short-circuited MoN(0001)/Pca2_1-Hf<sub>0.5</sub>Zr<sub>0.5</sub>O<sub>2</sub>(001)/MoN(0001) heterostructure with each electrode terminated by its N plane, t<sub>FE</sub> = 8 cation layers, ordered alloy, MoN (NiAs type) strained to match the FE, single domain, abrupt electrode/FE interfaces, P = 0 for cubic fluorite by PBEsol with a finer k-mesh on r2SCAN+rVV10 geometries (remark: the same calculation in HSE06 missed its lab check; the electrode is strained by up to 8.1%; an electrode reconstructed) -> Φ<sub>n</sub> (P pointing away from the interface) 2.36 eV, Schottky barrier for electrons Φ<sub>Bn</sub> (P toward the contact) 2.71 eV, hole barrier height for polarization directed away from the interface 1.70 eV, hole Schottky barrier height with polarization pointing toward the interface 1.35 eV
tetragonal (P4mm) KNbO<sub>3</sub>(001) sandwiched between SrO-terminated SrIrO<sub>3</sub>(001) electrodes under short-circuit conditions, abrupt interfaces, cubic-phase perovskite SrIrO<sub>3</sub> strained to match a single-domain, NbO<sub>2</sub>-terminated film of 17 cation planes by PBEsol with a finer k-mesh on r2SCAN+rVV10 geometries (remark: the same calculation in HSE06 missed its lab check; sensitive to the k-mesh; carriers spilled into the film in r2SCAN+rVV10, so barriers and fields reflect a pinned band edge, not the interface) -> Φ<sub>n</sub> (P pointing away from the interface) 0.08 eV, Schottky barrier for electrons Φ<sub>Bn</sub> (P toward the contact) -0.41 eV, hole barrier height for polarization directed away from the interface 1.47 eV, hole Schottky barrier height with polarization pointing toward the interface 1.95 eV
metal–ferroelectric–metal stack (P4mm BaTiO<sub>3</sub> (001) film, TiN (001) electrodes, short-circuited), 17 cation planes thick, ending in BaO, rock-salt TiN strained to fit the film, abrupt single-domain model by LDA on r2SCAN+rVV10 geometries (remark: the same calculation in HSE06 missed its lab check; the electrode is strained by up to 6.1%; carriers spilled into the film in r2SCAN+rVV10, so barriers and fields reflect a pinned band edge, not the interface) -> Φ<sub>n</sub> (P pointing away from the interface) -0.50 eV, Schottky barrier for electrons Φ<sub>Bn</sub> (P toward the contact) -0.02 eV, hole barrier height for polarization directed away from the interface 2.28 eV, hole Schottky barrier height with polarization pointing toward the interface 1.80 eV
a shorted capacitor of wurtzite AlN (0001) between SrO-ended SrMoO3(001) electrodes, 8 cation planes thick, cubic perovskite SrMoO3 strained to fit the film, single domain by r2SCAN+rVV10 (remark: the same calculation in HSE06 missed its lab check; an electrode reconstructed; an interface reacted; sensitive to spin) -> Φ<sub>n</sub> (P pointing away from the interface) 4.11 eV, Schottky barrier for electrons Φ<sub>Bn</sub> (P toward the contact) 0.57 eV, hole barrier height for polarization directed away from the interface 0.69 eV, hole Schottky barrier height with polarization pointing toward the interface 4.24 eV
short-circuited WN(0001)/Pca2_1-ZrO<sub>2</sub>(001)/WN(0001) heterostructure with each electrode terminated by its N plane, film: 8 cation layers, single domain, electrodes: NiAs-type WN strained to film, interfaces: abrupt, polarization reference: cubic fluorite by LDA on r2SCAN+rVV10 geometries (remark: the same calculation in HSE06 missed its lab check; the electrode is strained by up to 6.8%; an electrode reconstructed) -> Φ<sub>n</sub> (P pointing away from the interface) 1.06 eV, Schottky barrier for electrons Φ<sub>Bn</sub> (P toward the contact) 2.58 eV, hole barrier height for polarization directed away from the interface 2.77 eV, hole Schottky barrier height with polarization pointing toward the interface 1.26 eV
parallel-plate capacitor of wurtzite-type AlN(0001) with both Al(111) plates grounded, film thickness 8 cation planes, face-centered cubic aluminum strained in-plane to match the film, atomically sharp interfaces, single-domain state by PBEsol on r2SCAN+rVV10 geometries (remark: the same calculation in HSE06 missed its lab check; an electrode reconstructed) -> Φ<sub>n</sub> (P pointing away from the interface) 1.82 eV, Schottky barrier for electrons Φ<sub>Bn</sub> (P toward the contact) 1.89 eV, hole barrier height for polarization directed away from the interface 2.40 eV, hole Schottky barrier height with polarization pointing toward the interface 2.33 eV
tetragonal P4mm BaTiO<sub>3</sub>(001) slab between two Rh-terminated RhAl(001) contacts held at the same potential, ferroelectric thickness 17 cation layers, TiO<sub>2</sub> terminal planes, CsCl-structure RhAl contacts strained to match the film, ideally abrupt interfaces, one domain by PBEsol with a finer k-mesh on r2SCAN+rVV10 geometries (remark: the same calculation in HSE06 missed its lab check; the electrode is strained by up to 5.7%; carriers spilled into the film in r2SCAN+rVV10, so barriers and fields reflect a pinned band edge, not the interface) -> Φ<sub>n</sub> (P pointing away from the interface) 0.21 eV, Schottky barrier for electrons Φ<sub>Bn</sub> (P toward the contact) -0.20 eV, hole barrier height for polarization directed away from the interface 1.61 eV, hole Schottky barrier height with polarization pointing toward the interface 2.01 eV
a shorted capacitor of wurtzite ZnO (0001) between N-ended NbN(111) electrodes, 8 cation planes thick, rock-salt NbN strained to fit the film, abrupt single-domain model by RPBE on r2SCAN+rVV10 geometries (remark: the same calculation in HSE06 missed its lab check; an electrode reconstructed; sensitive to the k-mesh; carriers spilled into the film in r2SCAN+rVV10, so barriers and fields reflect a pinned band edge, not the interface) -> Φ<sub>n</sub> (P pointing away from the interface) -0.65 eV, Schottky barrier for electrons Φ<sub>Bn</sub> (P toward the contact) -0.13 eV, hole barrier height for polarization directed away from the interface 1.56 eV, hole Schottky barrier height with polarization pointing toward the interface 1.05 eV
short-circuited W(110)/Hf<sub>0.5</sub>Zr<sub>0.5</sub>O<sub>2</sub>(001)/W(110) capacitor with a polar Pca2_1 film, 8-cation-layer monodomain film, cation-ordered, sharp interfaces, bcc W electrodes strained to the film lattice, 1/2 excess O per terminal cation at the top interface, P referenced to cubic fluorite and directed toward the top electrode by RPBE on r2SCAN+rVV10 geometries (remark: the same calculation in HSE06 missed its lab check) -> Φ<sub>n</sub> (P pointing away from the interface) 1.35 eV, Schottky barrier for electrons Φ<sub>Bn</sub> (P toward the contact) 1.24 eV, hole barrier height for polarization directed away from the interface 2.81 eV, hole Schottky barrier height with polarization pointing toward the interface 2.92 eV
shorted parallel-plate capacitor made of (0001)-oriented WZ AlN and (100)-oriented, oxygen-terminated RuO<sub>2</sub> electrodes, single-domain slab with 8 cation planes, rutile-structured RuO<sub>2</sub> strained to match it by spin-polarized r2SCAN+rVV10 on geometries relaxed without spin (remark: the same calculation in HSE06 missed its lab check; an electrode reconstructed; an interface reacted) -> Φ<sub>n</sub> (P pointing away from the interface) 3.73 eV, Schottky barrier for electrons Φ<sub>Bn</sub> (P toward the contact) 2.23 eV, hole barrier height for polarization directed away from the interface 1.16 eV, hole Schottky barrier height with polarization pointing toward the interface 2.66 eV
a shorted capacitor of tetragonal (P4mm) PbTiO3 (001) between SrO-ended SrRuO3(001) electrodes, 9 cation planes thick, ending in TiO2, cubic perovskite SrRuO3 strained to fit the film, abrupt single-domain model, polarity named as it started by spin-polarized r2SCAN+rVV10 on geometries relaxed without spin (remark: the same calculation in HSE06 missed its lab check; the film is so thin that its interfaces distort its middle; the film lost most of its polarization as it relaxed; sensitive to spin) -> Φ<sub>n</sub> (P pointing away from the interface) 0.64 eV, Schottky barrier for electrons Φ<sub>Bn</sub> (P toward the contact) 0.61 eV, hole barrier height for polarization directed away from the interface 1.18 eV, hole Schottky barrier height with polarization pointing toward the interface 1.21 eV
short-circuited Cu/o-HfO<sub>2</sub>/Cu heterostructure (polar Pca2_1 phase, all layers (111)-oriented), 6-cation-layer monodomain film, abrupt interfaces, face-centered cubic copper strained to match, cubic fluorite as the polarization reference by LDA on r2SCAN+rVV10 geometries (remark: the same calculation in HSE06 missed its lab check; the electrode is strained by up to 6.2%; an electrode reconstructed) -> Φ<sub>n</sub> (P pointing away from the interface) 1.55 eV, Schottky barrier for electrons Φ<sub>Bn</sub> (P toward the contact) 1.39 eV, hole barrier height for polarization directed away from the interface 2.72 eV, hole Schottky barrier height with polarization pointing toward the interface 2.88 eV